Computed values

amorphous Al₂O₃ surface with an OH density of 7.2 nm⁻², reaction O-H* + Ru(acac)2(CO)2 → O-Ru(acac)(CO)2* + Hacac (Ru(acac)2(CO)2 = bis(acetylacetonato)dicarbonylruthenium), 2.22 nm² cell, gas at 10 Pa by transition-state theory on rev-vdW-DF2//r2SCAN+rVV10 (remark: this method missed its lab check on sticking probabilities; one patch of a glass that a learned potential made; the slab has a lower form) => log10 of the net rate per site in s⁻¹, ignoring competing reactions (150 °C) -9.5, log10 of the net rate per site in s⁻¹, ignoring competing reactions (250 °C) -7.7, log10 of the net rate per site in s⁻¹, ignoring competing reactions (350 °C) -6.9, log10 of the net rate per site in s⁻¹, ignoring competing reactions (450 °C) -6.3
chlorinated (1̄11) surface of monoclinic HfO₂ with terminal and bridging Cl coverages of 2.3 and 6.9 nm⁻², respectively, reaction Ru(dmbd)(CO)3 → Ru(dmbd)(CO)2* + CO (Ru(dmbd)(CO)3 = tricarbonyl(2,3-dimethylbutadiene)ruthenium), 1.31 nm² cell, gas at 10 Pa by transition-state theory on optB88-vdW//r2SCAN+rVV10 (remark: r2SCAN+rVV10 missed its lab check on sticking probabilities; includes the strain of a crowded layer) => log10 of the net rate per site in s⁻¹, ignoring competing reactions (150 °C) -11.3, log10 of the net rate per site in s⁻¹, ignoring competing reactions (250 °C) -9.2, log10 of the net rate per site in s⁻¹, ignoring competing reactions (350 °C) -7.7, log10 of the net rate per site in s⁻¹, ignoring competing reactions (450 °C) -6.6
W(110)-(2×1)-O (0.5 ML, threefold hollow sites), reaction MoCl5 → MoCl4* + Cl* at a full inhibitor layer of (dimethylamino)trimethylsilane (bound by SiMe3(NMe2) → SiC3H9* + C2H6N*; 1.2 per nm²), 1.70 nm² cell, gas at 10 Pa by transition-state theory on optB88-vdW//r2SCAN+rVV10 (remark: not checked against measurements; its electronic state is in doubt; the product can fall back, so it assumes a further step that takes 1 s; with estimated vibrations) => log10 of the net rate per site in s⁻¹, ignoring competing reactions (250 °C) 4.1, log10 of the net rate per site in s⁻¹, ignoring competing reactions (400 °C) 2.0, log10 of the net rate per site in s⁻¹, ignoring competing reactions (550 °C) -0.9
dried a-SiO₂ with strained, exposed Si sites and 1.4 free OH/nm², reaction O-H* + Hf(NEtMe)4 → O-Hf(NEtMe)3* + HNEtMe (Hf(NEtMe)4 = tetrakis(ethylmethylamido)hafnium), 1.45 nm² cell, gas at 10 Pa by transition-state theory on HSE06-D3(BJ)//r2SCAN+rVV10 (remark: r2SCAN+rVV10 missed its lab check on sticking probabilities; no saddle was found; one patch of a glass that a learned potential made; the path is probably at a poor site; the slab has a lower form) => log10 of the net rate per site in s⁻¹, ignoring competing reactions (150 °C) -0.4, log10 of the net rate per site in s⁻¹, ignoring competing reactions (250 °C) 2.8, log10 of the net rate per site in s⁻¹, ignoring competing reactions (350 °C) 4.0, log10 of the net rate per site in s⁻¹, ignoring competing reactions (450 °C) 4.0
bare Ru(0001), reaction Rh(acac)3 → C15H20O6Rh* + H* (by C-H scission; Rh(acac)3 = tris(acetylacetonato)rhodium) at a full inhibitor layer of (dimethylamino)trimethylsilane (bound by SiMe3(NMe2) → SiC5H14N* + ½ H2; 1.9 per nm²), less one molecule per cell,, 1.57 nm² cell, gas at 10 Pa by transition-state theory on rev-vdW-DF2//r2SCAN+rVV10 (remark: not checked against measurements; a higher saddle may lie on the way; an unconfirmed saddle; assumes that the H is carried off; with estimated vibrations) => log10 of the net rate per site in s⁻¹, ignoring competing reactions (150 °C) 4.1, log10 of the net rate per site in s⁻¹, ignoring competing reactions (250 °C) 4.1, log10 of the net rate per site in s⁻¹, ignoring competing reactions (350 °C) 4.0
dimerized Ge(100)-(2×1) surface saturated with one H atom per dimer atom, reaction Ge-H* + PH2(tBu) → Ge-PH(tBu)* + H2 (PH2(tBu) = (tert-butyl)phosphine), 1.28 nm² cell, gas at 10 Pa by transition-state theory on HSE06-D3(BJ)//r2SCAN+rVV10 (remark: r2SCAN+rVV10 missed its lab check on sticking probabilities; with estimated vibrations) => log10 of the net rate per site in s⁻¹, ignoring competing reactions (150 °C) -17.4, log10 of the net rate per site in s⁻¹, ignoring competing reactions (250 °C) -14.1, log10 of the net rate per site in s⁻¹, ignoring competing reactions (350 °C) -11.9, log10 of the net rate per site in s⁻¹, ignoring competing reactions (450 °C) -10.2
amorphous MoO3 with 4.1 OH per nm² (a model of molybdenum's native oxide), carrying the product of O-H* + MoO2(acac)2 → O-MoO2(acac)* + Hacac, reaction MoO2(acac)* + H2 → MoHO2* + Hacac, 1.46 nm² cell, gas at 10 Pa by transition-state theory on ωB97M-V//r2SCAN+rVV10 (remark: not checked against measurements; from a constrained structure, not a true saddle; one patch of a glass that a learned potential made; the precursor's own reaction is doubtful; with estimated vibrations) => log10 of the net rate per site in s⁻¹, ignoring competing reactions (150 °C) -16.3, log10 of the net rate per site in s⁻¹, ignoring competing reactions (250 °C) -12.1, log10 of the net rate per site in s⁻¹, ignoring competing reactions (350 °C) -9.5, log10 of the net rate per site in s⁻¹, ignoring competing reactions (450 °C) -7.6
a-Si₃N₄ surface bearing 4.3 NH₂ groups and 4.3 NH groups per nm², reaction CCTBA → Co2(CO)5(C6H10)* + CO (CCTBA = dicobalt hexacarbonyl tert-butylacetylene), 1.16 nm² cell, gas at 10 Pa by transition-state theory on rev-vdW-DF2//r2SCAN+rVV10 (remark: this method missed its lab check on sticking probabilities; a lower, reacted state exists; its edge-sharing tetrahedra may be unusually reactive; one patch of a glass that a learned potential made; the adsorbed and transition states count from slightly different forms of the surface; the reference surface relaxed to a lower form; the slab has a lower form) => log10 of the net rate per site in s⁻¹, ignoring competing reactions (150 °C) -7.6, log10 of the net rate per site in s⁻¹, ignoring competing reactions (250 °C) -6.2, log10 of the net rate per site in s⁻¹, ignoring competing reactions (350 °C) -5.2, log10 of the net rate per site in s⁻¹, ignoring competing reactions (450 °C) -4.5
Mo(110), with half a layer of O in threefold hollows (2×1), reaction MoO2Cl2 → MoO2Cl* + Cl* at a full inhibitor layer of (dimethylamino)trimethylsilane (bound by SiMe3(NMe2) → SiC3H9* + C2H6N*; 1.1 per nm²), 1.82 nm² cell, gas at 10 Pa by transition-state theory on r2SCAN+rVV10 (remark: not checked against measurements; from a constrained structure, not a true saddle; the inhibitors move aside, over an unknown barrier; the product can fall back, so it assumes a further step that takes 1 s; with estimated vibrations) => log10 of the net rate per site in s⁻¹, ignoring competing reactions (250 °C) 0.0, log10 of the net rate per site in s⁻¹, ignoring competing reactions (400 °C) -0.2, log10 of the net rate per site in s⁻¹, ignoring competing reactions (550 °C) -0.3
bare TiN(100) surface, reaction Hf(MeCp)2Me2 → Hf(MeCp)2Me* + Me* (Hf(MeCp)2Me2 = dimethylbis(methylcyclopentadienyl)hafnium), 1.78 nm² cell, gas at 10 Pa by transition-state theory on rev-vdW-DF2//r2SCAN+rVV10 (remark: this method missed its lab check on sticking probabilities; from a constrained structure, not a true saddle; its electronic state is in doubt; the product can fall back, so it assumes a further step that takes 1 s; with estimated vibrations) => log10 of the net rate per site in s⁻¹, ignoring competing reactions (150 °C) -8.6, log10 of the net rate per site in s⁻¹, ignoring competing reactions (250 °C) -10.0, log10 of the net rate per site in s⁻¹, ignoring competing reactions (350 °C) -10.9, log10 of the net rate per site in s⁻¹, ignoring competing reactions (450 °C) -11.5
amorphous WO₃ with an OH density of 4.1 nm⁻², as a model of native W oxide, reaction MoO2(acac)2 → MoO2(acac)* + acac* (MoO2(acac)2 = bis(acetylacetonato)dioxomolybdenum), 1.46 nm² cell, gas at 10 Pa by transition-state theory on optB88-vdW//r2SCAN+rVV10 (remark: r2SCAN+rVV10 missed its lab check on sticking probabilities; a higher saddle may lie on the way; an approximate top, which may be no true saddle; one patch of a glass that a learned potential made; the product can fall back, so it assumes a further step that takes 1 s; with estimated vibrations) => log10 of the net rate per site in s⁻¹, ignoring competing reactions (150 °C) 1.5, log10 of the net rate per site in s⁻¹, ignoring competing reactions (250 °C) 2.4, log10 of the net rate per site in s⁻¹, ignoring competing reactions (350 °C) -0.5, log10 of the net rate per site in s⁻¹, ignoring competing reactions (450 °C) -2.9
2×1 reconstruction of the Si₀.₅Ge₀.₅ (100) surface terminated with one hydrogen per dimerized atom, reaction Si-H* + MoCl5 → Si-MoCl4* + HCl, 1.22 nm² cell, gas at 10 Pa by transition-state theory on HSE06-D3(BJ)//r2SCAN+rVV10 (remark: r2SCAN+rVV10 missed its lab check on sticking probabilities; one random arrangement of the alloy; with estimated vibrations) => log10 of the net rate per site in s⁻¹, ignoring competing reactions (150 °C) 4.1, log10 of the net rate per site in s⁻¹, ignoring competing reactions (250 °C) 3.6, log10 of the net rate per site in s⁻¹, ignoring competing reactions (350 °C) 3.1, log10 of the net rate per site in s⁻¹, ignoring competing reactions (450 °C) 2.7